Computed values

| formula | space group | theory | formation energy from the elements [eV atom⁻¹] |
|---|---|---|---|
| GaTeCl | Pmn21 | r²SCAN+D4 | -0.86 |
| niobium oxynitride | I41md | r²SCAN | -1.91 |
| Mn2Be3B | P63/mmc | r²SCAN | -0.24 |
| ScIr7 | Fm-3m | r²SCAN | -0.39 |
| Zn2PF | I-42d | r²SCAN | -0.99 |
| HgZrV2O8 | I-4 | r²SCAN | -2.45 |
| PrAg2In | Fm-3m | r²SCAN | -0.41 |
| Nb5Sb4 | I4/m | vdW-DF3-opt2 | -0.29 |
| KAgBr2 | R-3m | optB86b-vdW | -1.03 |
| α-zirconium nitride chloride | - | r²SCAN | -2.08 |
| Ba4Hg2P | P4/mmm | r²SCAN | -0.72 |
| Y2IrGe2 | C2/m | r²SCAN+rVV10 | -1.03 |
| CaGeN | P4/nmm | r²SCAN+rVV10 | -0.84 |
| Mg2Ru2Ge | I4/mmm | r²SCAN | -0.15 |
| CsWO3F | Cm | PBE0 | -2.42 |
| BiAuTe | Pca21 | r²SCAN | -0.10 |